Calculated properties

formula, symmetry, system, functional, remark, result
niobium mononitride, #187, "point defect In_N, rich limits set by the pure elements or spontaneous vacancies, ignoring other compounds", r²SCAN, not checked against measurements, "solution energy of In under Nb-rich conditions, relative to bulk In 10.00 eV; solution energy of In under N-rich conditions, relative to bulk In 12.65 eV"
Al3Ni2, #164, "point defect B_i, most stable site, B taken from α-rhombohedral B", PBEsol on rescaled r²SCAN geometries, "not checked against measurements; the lowest interstitial has a host atom off its site, which may take a high barrier to reach; in the undisturbed crystal it would dissolve less, bind to vacancies more strongly and perhaps move faster", heat of solution without zero-point correction 1.64 eV
tungsten semicarbide, #162, point defect Au_i, RPBE on r²SCAN geometries, not checked against measurements, solution energy of Au relative to bulk Au 6.05 eV
vanadium mononitride, #187, "point defect Ga_N, rich limits set by the pure elements or spontaneous vacancies, ignoring other compounds", optB86b-vdW on r²SCAN geometries, not checked against measurements, "solution energy of Ga under V-rich conditions, relative to bulk Ga 6.05 eV; solution energy of Ga under N-rich conditions, relative to bulk Ga 8.79 eV"
titanium aluminide, #123, "V_Ti–Cl complex, Cl next to 4 Ti and 4 Al, one Al atom moved from its own site to a site of Ti, including the vacancy's formation, Cl taken from Cl2 gas, removed Ti referred to the pure element", r²SCAN+rVV10 on rescaled r²SCAN geometries, "not checked against measurements; run without spin, though r2SCAN would give the crystal moments", heat of solution without zero-point correction 1.41 eV; E_sol incl. r2SCAN ZPE 1.44 eV
ruthenium monosilicide, #221, point defect Co_Si, PBEsol on r²SCAN geometries, not checked against measurements; a structure wasn't relaxed in its final electronic state; may not be converged with the cell's size, "Co impurity formation energy, referenced to bulk Co and bulk Si 1.47 eV"
titanium, #194, point defect Os_Ti, r²SCAN, not checked against measurements, solution energy of Os relative to bulk Os -0.46 eV
PtAl2, Fm-3m, "Ti on Al's site, rich limits set by the pure elements or spontaneous vacancies, ignoring other compounds", optB86b-vdW on r²SCAN geometries, not checked against measurements, "solution energy of Ti under Pt-rich conditions, relative to bulk Ti -0.81 eV; solution energy of Ti under Al-rich conditions, relative to bulk Ti 0.51 eV"
AlSc, #221, "point defect Mo_Sc, rich limits set by the pure elements or spontaneous vacancies, ignoring other compounds", r²SCAN, not checked against measurements, "solution energy of Mo under Sc-rich conditions, relative to bulk Mo 1.74 eV; solution energy of Mo under Al-rich conditions, relative to bulk Mo 0.76 eV"
additional tantalum atom in the amorphous Mo2C matrix, -, "relaxed from the largest voids, mean over sites", PBEsol on r²SCAN geometries, not checked against measurements; a learned potential made the glass, solution energy relative to bulk Ta 0.76 eV
Al3Ru2, #139, "point defect Re_Al, the lowest of the inequivalent sites", PBEsol on r²SCAN geometries, not checked against measurements, "Re impurity formation energy, referenced to bulk Re and bulk Al 1.73 eV"
TiSi2, Cmcm, "Cl trapped at a vacancy of Ti, Cl next to 8 Si, including the vacancy's formation, Cl taken from Cl2 gas, removed Ti referred to the pure element", RPBE on rescaled r²SCAN geometries, not checked against measurements, heat of solution without zero-point correction 5.73 eV; E_sol incl. r2SCAN ZPE 5.75 eV
AuAl2, Fm-3m, Pd on Al's site, optB86b-vdW on r²SCAN geometries, not checked against measurements, "Pd impurity formation energy, referenced to bulk Pd and bulk Al 0.44 eV"
additional titanium atom in the amorphous HfAl2O5 matrix, -, "charge +1, Fermi level at mid-gap, mean over cells' lowest sites", r²SCAN+rVV10 on r²SCAN geometries, not checked against measurements; a learned potential made the glass; charge or spin leaves the guest in some cells; the glass settled further in some cells, solution energy relative to bulk Ti 0.13 eV; dissolution energy with respect to a free Ti atom -4.75 eV
trinickel aluminide, #221, "V_Al–Br complex, Br next to 12 Ni, including the vacancy's formation, Br taken from Br2 gas, removed Al referred to the pure element", r²SCAN, "not checked against measurements; run without spin, though r2SCAN would give the crystal moments", heat of solution without zero-point correction 4.33 eV; E_sol (with ZPE) 4.33 eV
additional germanium atom in the amorphous ZrO2 matrix, -, "charge +3, Fermi level at mid-gap, mean over cells' lowest sites", HSE06 on r²SCAN geometries, not checked against measurements; a learned potential made the glass; charge or spin leaves the guest in some cells, dissolution energy with respect to a free Ge atom -3.58 eV